Simulation summary

plasma-free ALD of Ru onto Ru(10-11) from (η6-C6H5C2H5)Ru(η4-1,3-C6H8), O2 and H2, dosed in that order (doses: 10 Pa for 2 s then 100 Pa for 10 s then 100 Pa for 10 s, with 5 s purges, PhEt: ethylbenzene, chd: 1,3-cyclohexadiene) was studied in a mean-field microkinetic model on RPBE//rev-vdW-DF2 (worse than guessing on published processes) (remark: this model missed its lab check; the model has no sink for the precursor's carbon, so any that stays limits growth; saturation is unsure, as dense layers rebuild the surface; etching; that may be false, as this functional puts deposition too far uphill; etching may be this functional's error), where its net growth per cycle (GPC) of Ru at 400 °C equals -0.57 atoms/nm².